Simulation summary

a free-standing (110) film of 8 cation layers cut from monoclinic (P21/c) HfO2, with 3 × (O added as a peroxide) on each face per 38 Å² cell / r²SCAN+rVV10 (remark: not checked against measurements) / surface stress along the cell's 5.25 Å edge (positive if tensile): -3.30 N/m / surface stress perpendicular to the cell's 5.25 Å edge (positive if tensile): -1.64 N/m / magnitude of the shear surface stress along the cell's 5.25 Å edge: 0.66 N/m